1. Mg2Zn2S3Se (P1), Cm order with 50% unlike pairs: B3LYP (remark: doubtful: it includes the strain energy of another functional's geometry) energy relative to the Cm order with 58% unlike pairs -1.884 meV/atom
2. ordered SnSe1.25S0.75 (No. 156): r2SCAN+D3(BJ) (remark: doubtful: it includes the strain energy of another functional's geometry) energy relative to the Cm order with 58% unlike pairs 3.416 meV/atom
3. ordered In0.5Ga0.5Sb (No. 6): LDA energy relative to the Cm order with 58% unlike pairs 5.157 meV/atom